Formula	Symmetry	System	Theory	Result
IrAl2	Immm	-	LDA	N(E) within ~0.2 eV of E_F 0.185 states/eV per atom; ⟨v_F⟩ 7.709 10⁵ m/s
LaPtAuIn	R3m	-	HSE06	N(E) within ~0.2 eV of E_F 0.479 states/eV per atom; ⟨v_F⟩ 6.650 10⁵ m/s
AgCuSn	P-6m2, hexagonal	on the lattice of AgCuGa	r²SCAN-L	N(E) within ~0.2 eV of E_F 0.237 states/eV per atom; ⟨v_F⟩ 9.463 10⁵ m/s
C11b Cr2Al	I4/mmm	-0.8% biaxial strain in the (110) plane	optB88-vdW	N(E) within ~0.2 eV of E_F 0.858 states/eV per atom; ⟨v_F⟩ 2.719 10⁵ m/s; strain energy 1.972 meV per atom; mean in-plane stress (negative in compression) -3.039 GPa
Sc2CH2	P-3m1	+0.5% biaxial strain in the (0001) plane	HSE06	N(E) within ~0.2 eV of E_F 0.083 states/eV per atom; strain energy 0.502 meV per atom; mean in-plane stress (negative in compression) 1.478 GPa
SrPdZnGa	R3m	-	r²SCAN+rVV10	N(E) within ~0.2 eV of E_F 0.456 states/eV per atom; ⟨v_F⟩ 5.349 10⁵ m/s
BaInZn3	I4mm, tetragonal	-	PBEsol	N(E) within ~0.2 eV of E_F 0.614 states/eV per atom
GePbSi6	Cm, monoclinic	-	PBEsol	N(E) within ~0.2 eV of E_F 0.058 states/eV per atom